BiMnO(PO4) in P2_1/c, No. 14 was studied in r2SCAN+U, where its electron density of states mass equals 1.5 m_e, its effective density of conduction states at 300 K equals 4.4e+19 per cm³, its distance to the next conduction band of its spin equals 0.02 eV, its hole density of states mass equals 24 m_e, its effective density of valence states at 300 K equals 2.9e+21 per cm³ and its distance to the next valence band of its spin equals 0.00 eV.
Within r²SCAN, CdScPuO6 in P-31c, No. 163 is found to have an electron density of states mass of 1.7 m_e, an effective density of conduction states at 300 K of 5.7e+19 per cm³, a distance to the next conduction band of its spin of 0.04 eV, a distance to the conduction bottom of the other spin of 0.21 eV, a hole mass of 2.6 m_e and a hole density of states mass of 4.9 m_e.
Within r2SCAN+rVV10, Cs2Po in Fm-3m is found to have an electron density of states mass of 0.30 m_e, an effective density of conduction states at 300 K of 4.2e+18 per cm³, a distance to the next conduction band of 1.76 eV, a hole mass of 2.9 m_e, a hole density of states mass of 11 m_e and an effective density of valence states at 300 K of 9.6e+20 per cm³.
Within r2SCAN+rVV10, vacancy-ordered double perovskite Cs2RhCl6 is found to have an electron density of states mass of 2.7 m_e, an effective density of conduction states at 300 K of 1.1e+20 per cm³, a distance to the next conduction band of its spin of 2.04 eV, a distance to the conduction bottom of the other spin of 1.66 eV, a hole mass of 4.6 m_e and a hole density of states mass of 5.3 m_e.
BaLaCuTeSeS in Pnma was studied in r2SCAN+rVV10, where its electron density of states mass equals 0.85 m_e, its effective density of conduction states at 300 K equals 2e+19 per cm³, its distance to the next conduction band equals 0.23 eV, its hole mass equals 1.3 m_e, its hole density of states mass equals 1.2 m_e and its effective density of valence states at 300 K equals 3.4e+19 per cm³.
Within r²SCAN, NaH2PO4·H2O in Pna2_1, No. 33 is found to have an electron density of states mass of 0.53 m_e, an effective density of conduction states at 300 K of 9.7e+18 per cm³, a distance to the next conduction band of 2.29 eV, a hole mass of 16 m_e, a hole density of states mass of 15 m_e and an effective density of valence states at 300 K of 1.5e+21 per cm³.
Sr2CoSi2O7 in P-421m was studied in r2SCAN+U, where its electron density of states mass equals 0.46 m_e, its effective density of conduction states at 300 K equals 7.8e+18 per cm³, its distance to the next conduction band of its spin equals 0.38 eV, its hole mass equals 19 m_e, its hole density of states mass equals 13 m_e and its effective density of valence states at 300 K equals 1.1e+21 per cm³.
K7O2ICl2 in I4/mmm, No. 139 was studied in r2SCAN+rVV10, where its electron density of states mass equals 0.53 m_e, its effective density of conduction states at 300 K equals 9.6e+18 per cm³, its distance to the next conduction band equals 1.05 eV, its hole mass equals 1.9 m_e, its hole density of states mass equals 5.3 m_e and its effective density of valence states at 300 K equals 3.1e+20 per cm³.
Na3LiZr2O6 in C2/m, No. 12 was studied in r²SCAN, where its electron density of states mass equals 1.6 m_e, its effective density of conduction states at 300 K equals 5e+19 per cm³, its distance to the next conduction band equals 0.41 eV, its hole mass equals 3.8 m_e, its hole density of states mass equals 9.3 m_e and its effective density of valence states at 300 K equals 7.1e+20 per cm³.
Within r2SCAN+rVV10, Tl3InBr4 in I4/mmm, No. 139 is found to have an electron density of states mass of 0.62 m_e, an effective density of conduction states at 300 K of 1.2e+19 per cm³, a distance to the next conduction band of 0.01 eV, a hole mass of 0.36 m_e, a hole density of states mass of 0.55 m_e and an effective density of valence states at 300 K of 1e+19 per cm³.
Sr3Sc2O5Se in P4/mmm was studied in r²SCAN, where its electron density of states mass equals 0.90 m_e, its effective density of conduction states at 300 K equals 2.2e+19 per cm³, its distance to the next conduction band equals 0.00 eV, its hole mass equals 1.1 m_e, its hole density of states mass equals 9.2 m_e and its effective density of valence states at 300 K equals 7e+20 per cm³.
Within r2SCAN+rVV10, EuAl2Se2S2 in Cccm, No. 66 is found to have an electron density of states mass of 0.47 m_e, an effective density of conduction states at 300 K of 8e+18 per cm³, a distance to the next conduction band of its spin of 0.32 eV, a distance to the conduction bottom of the other spin of 0.38 eV, a hole density of states mass of 30 m_e and an effective density of valence states at 300 K of 4.1e+21 per cm³.